Compound	Symmetry	System	Functional	Remark	Result	measured
AlIn4P3As2	No. 44	using the Ga4AlP3As2 cell parameters	DFT-LDA	-	calculated energy band gap 0.76 eV	-
C3H9ClSi	P21/m	+3% biaxial strain in the (100) plane	rVV10	-	strain-induced change in total energy 0.950 meV per atom; mean biaxial stress (tension positive) 0.430 GPa	-
vanadium(IV) sulfide (VS2)	No. 205	two-up, two-down spin sequence	PBEsol+U+SOC	-	maximum local spin moment 2.445 Bohr magnetons; largest absolute orbital contribution to an atom's magnetic moment 0.034 Bohr magnetons; total energy difference ΔE relative to the FM-initialised state 83.04 meV per V atom	-
AgAuF6	No. 147	-	r2SCAN meta-GGA	-	mass density 5.203 g cm⁻³; mean nearest-neighbour distance 2.012 Å; lattice constant a 5.683 Å; lattice constant c 14.34 Å	-
C8H10N2O6	No. 1	at 4.5 GPa	r2SCAN+rVV10	doubtful	electron band mass 3.55 m_0	-
ScCsH2P2O8	No. 14	under uniaxial strain of +1.5% in the [100] direction	GGA-PBEsol	doubtful	harmonic mean of the directional hole effective masses 2.905 m_0	-
Cd3Mg2Se3Te2	No. 160	-	WC	doubtful: it includes the strain energy of another functional's geometry	ΔHf -0.66 eV/atom	-
WMo2S6	-	sheet, +4.5% biaxial strain in its plane	HISS	-	calculated lowest direct bandgap 1.152 eV	-
Pb3ZnSe2Te2	No. 160	-	PET-MAD-S 1.6 (machine-learned potential)	-	V/N 30.5 A^3/atom	-
Mg2CaS3	No. 15	-	PET-OMAD-S (machine-learned potential)	-	shear sound speed (polycrystalline) 4.124 km/s; Debye temperature ΘD from the average sound velocity 509.0 K	-
Ni3Pt2Pd3	No. 160	at 4 GPa	r2SCAN meta-GGA	-	magnetic moment 0.53 μB per atom	-
Zn3Hg2Se2STe2	No. 1	46% unlike-species pairs, Cm ordering	HSE06 hybrid DFT	-	calculated energy band gap 0.90 eV	-
Mo2V7	No. 12	at 4 GPa	GGA-PBEsol	-	V/N 13.2 A^3/atom	-
BaMnCO3F2	P63/m	spins ferromagnetic	PBE0-1/3	-	maximum local spin moment 4.380 Bohr magnetons	-
Mo2MnMgO8	No. 3	(010) plane strained biaxially by +1%	PBEsol+U	-	magnetic moment 0.42 μB per atom	-
CdZnSn2Te4	No. 156	(0001) plane strained biaxially by +1%	HSE06 hybrid DFT	-	calculated lowest direct bandgap 0.666 eV	-
MnH12TeO9	No. 146	at 3 GPa	DSH	-	magnetic moment 0.22 μB per atom	-
Pb5SO8	No. 14	(001) plane strained biaxially by -1%	GGA-PBEsol	-	largest S–ligand distance in the first coordination shell 1.498 Å; out-of-plane strain ε⊥ for the (001) orientation 0.865 %	-
zirconium triselenide (ZrSe3)	No. 63	(010) plane strained biaxially by -2%	GFN1-xTB (tight binding)	doubtful: it relaxed to a cell whose proportions differ from the given one's by over 8%	calculated energy band gap 0.00 eV	unstrained ZrSe3 (ZrSe3 type, P21/m): optical gap = 1.25 eV
COTe	No. 160	under uniaxial strain of +1% in the [11-20] direction	r2SCAN+D3(BJ)	doubtful: the differences between the cells may be largely numerical noise or rounding	minimum optical phonon frequency ω_min at the Γ point (imaginary modes negative) 75.59 cm⁻¹	-
PdSr3Na	No. 107	-	r2SCAN meta-GGA	-	bulk modulus K 15 GPa	-
ScB4As5	No. 82	-	MVS	-	harmonic mean of the directional hole effective masses 0.511 m_0	-
SnZn2GeN4	No. 31	-	r2SCAN meta-GGA	-	V/N 12.4 A^3/atom	-
AuRuF6	No. 148	-	DFT-LDA	-	maximum local spin moment 1.787 Bohr magnetons	-